With MACE-MPA-0 (machine-learned potential), we obtain for Mg8SeTe7 (Fmm2, No. 42) a B0 of 38 GPa.